First-principles data

Ba3Pt2Au (Cmmm)
functional: r²SCAN
ΔHf: -0.81 eV atom⁻¹

Ca₇CrN₆ (Pbcn)
functional: r²SCAN
ΔHf: -1.02 eV atom⁻¹

Mg3AgGa2 (P4/mmm)
functional: r²SCAN
ΔHf: -0.14 eV atom⁻¹

ScAu₂Al (P6₃/mmc)
functional: r²SCAN
ΔHf: -0.76 eV atom⁻¹

HfWCr₄ (F4̄3m)
functional: r²SCAN
ΔHf: 0.17 eV atom⁻¹

La2IrZn (Amm2)
functional: r²SCAN
ΔHf: -0.57 eV atom⁻¹

NbFe4Pd (F-43m)
functional: r²SCAN
ΔHf: -0.07 eV atom⁻¹

CaYNi (Cmcm)
functional: r²SCAN
ΔHf: -0.22 eV atom⁻¹

In₂Sb₃ (R3̄m)
functional: r²SCAN+rVV10
ΔHf: -0.05 eV atom⁻¹

Li₄Fe₃Sb(PO₄)₄ (P1)
functional: r²SCAN+U
ΔHf: -2.26 eV atom⁻¹

Mn₂FeAl (Imm2)
functional: r²SCAN
ΔHf: -0.16 eV atom⁻¹

CuAu₆Zn (P4/mmm)
functional: r²SCAN
ΔHf: -0.07 eV atom⁻¹

Zr₄Ti₂In₃C₃ (C2/c)
functional: r²SCAN
ΔHf: -0.80 eV atom⁻¹

SrCa₂Rh (Cmcm)
functional: r²SCAN
ΔHf: -0.26 eV atom⁻¹

Y₂Pd₂Sn (C2/c)
functional: r²SCAN
ΔHf: -0.94 eV atom⁻¹

MgPd₅Pt₂ (Pbam)
functional: r²SCAN
ΔHf: -0.29 eV atom⁻¹